Simulation summary

formula, system, method, remark, result
bare (111) face of copper, "reaction [C4H9S]* + TiBr4 → Br* + [C4H9S]TiBr3 at a full inhibitor layer of butanethiol (bound by BuSH → C4H9S* + ½ H2; 6.1 per nm²), 1.48 nm² surface unit cell", r2SCAN+rVV10, "not checked against measurements; an inhibitor lifts off the surface, over an unknown barrier; includes a rearrangement of the surface; the top may be a constrained point on the way into the layer", saddle-point energy relative to the isolated reactants 2.78 eV
"W(110), with half a layer of O in threefold hollows (2×1)", "reaction MoO2Cl2 → MoOCl2* + O*, 1.13 nm² cell", RPBE//r2SCAN+rVV10, r2SCAN+rVV10 missed its lab check on barriers; a higher saddle may lie on the way; a structure isn't fully relaxed; the path was followed in a higher electronic state, saddle-point energy relative to the isolated reactants -0.13 eV
amorphous HfO2 with 6.7 OH per nm², "reaction [C6H5N]H* + LaCp3 → [C6H5N]La(C5H5)2* + CpH (LaCp3 = tris(cyclopentadienyl)lanthanum) at a full inhibitor layer of aniline (bound by aniline + OH* → C6H6N* + H2O; 4.2 per nm²), less one molecule per cell,, 1.19 nm² cell", ωB97M-V//r2SCAN+rVV10, not checked against measurements; one patch of a glass that a learned potential made, saddle-point energy relative to the isolated reactants 0.72 eV; transition-state energy relative to the adsorbed state 2.10 eV; energy of the adsorbed products relative to the separated reactants 0.45 eV; reaction energy between isolated reactants and isolated products 0.18 eV
a-SiO2 slab with 4.1 surface OH per nm², "reaction O-H* + MoCl5 → O-MoCl4* + HCl at a full inhibitor layer of (dimethylamino)dimethyl(3,3,3-trifluoropropyl)silane (bound by SiMe2(C2H4CF3)(NMe2) + H* → SiC5H10F3* + C2H7N; 2.1 per nm²), less one molecule per cell,, 1.45 nm² surface unit cell", rev-vdW-DF2//r2SCAN+rVV10, not checked against measurements; one patch of a glass that a learned potential made; the slab has a lower form, "saddle-point energy relative to the isolated reactants 0.09 eV; transition-state energy relative to the adsorbed state 0.80 eV; TS energy on the inhibited surface relative to that on the uninhibited surface, each at its best site 0.40 eV; energy of the adsorbed products relative to the separated reactants -0.30 eV; reaction energy between isolated reactants and isolated products -0.28 eV"
bare (0001) face of ruthenium, "reaction MoO2(acac)2 → MoO(acac)2* + O* (MoO2(acac)2 = bis(acetylacetonato)dioxomolybdenum), 1.57 nm² surface unit cell", r2SCAN+rVV10, this method missed its lab check on barriers; an unconfirmed saddle, saddle-point energy relative to the isolated reactants -3.73 eV
TiN(100) (clean surface), "reaction Mo(cht)(CO)3 → C10H7MoO3* + H* (by C-H scission, on the surface's metal atoms; Mo(cht)(CO)3 = tricarbonyl(cycloheptatriene)molybdenum) at a full inhibitor layer of trimethoxy(propyl)silane (bound by Si(nPr)(OMe)3 → SiC5H13O2* + CH3O*; 1.7 per nm²), 1.78 nm² surface unit cell", r2SCAN+rVV10, not checked against measurements; an unconfirmed saddle, "saddle-point energy relative to the isolated reactants 0.92 eV; transition-state energy relative to the adsorbed state 2.00 eV; TS energy on the inhibited surface relative to that on the uninhibited surface, each at its best site 1.63 eV"
bare Mo(110), "reaction [C6H5N]H* + Ta(NtBu)(NMe2)3 → [C6H5N]Ta(NtBu)(NMe2)2* + HNMe2 (Ta(NtBu)(NMe2)3 = (tert-butylimido)tris(dimethylamido)tantalum) at a full inhibitor layer of aniline (bound by aniline → C6H6N* + ½ H2; 2.6 per nm²), 1.54 nm² cell", optB88-vdW//r2SCAN+rVV10, not checked against measurements, saddle-point energy relative to the isolated reactants 0.50 eV; transition-state energy relative to the adsorbed state 1.62 eV; energy of the adsorbed products relative to the separated reactants -0.40 eV; reaction energy between isolated reactants and isolated products -0.42 eV
amorphous MoO3 with 4.1 OH/nm² (model of the native oxide on Mo), "reaction O-[C3H9Si]* + Ru(EtCp)2 → O-Ru(EtCp)* + [C3H9Si]EtCp (Ru(EtCp)2 = bis(ethylcyclopentadienyl)ruthenium) at a full inhibitor layer of (dimethylamino)trimethylsilane (bound by SiMe3(NMe2) + H* → SiC3H9* + C2H7N; 2.7 per nm²), less one molecule per cell,, 1.46 nm² surface unit cell", optB88-vdW//r2SCAN+rVV10, "not checked against measurements; a lower path may exist; a structure isn't fully relaxed; from a constrained structure, not a true saddle; its electronic state is in doubt; one patch of a glass that a learned potential made", saddle-point energy relative to the isolated reactants 4.35 eV; transition-state energy relative to the adsorbed state 5.87 eV
amorphous Al2O3 with 7.2 OH per nm², "reaction O-H* + MoCl5 → O-MoCl4* + HCl at a full inhibitor layer of (dimethylamino)dimethyl(3,3,3-trifluoropropyl)silane (bound by SiMe2(C2H4CF3)(NMe2) + H* → SiC5H10F3* + C2H7N; 1.8 per nm²), 1.11 nm² cell", optB88-vdW//r2SCAN+rVV10, not checked against measurements; an unconfirmed saddle; one patch of a glass that a learned potential made; the slab has a lower form, "saddle-point energy relative to the isolated reactants 0.32 eV; transition-state energy relative to the adsorbed state 1.19 eV; TS energy on the inhibited surface relative to that on the uninhibited surface, each at its best site 1.55 eV"
"(OH + H)/Si(100)-(2×1) (1 OH and 1 H per dimer, all OH on the same side of the row)", "reaction Si-H* + MoCl5 → Si-Cl* + MoHCl4, 1.18 nm² surface unit cell", r2SCAN+rVV10, this method missed its lab check on barriers; a lower path may exist, saddle-point energy relative to the isolated reactants -0.41 eV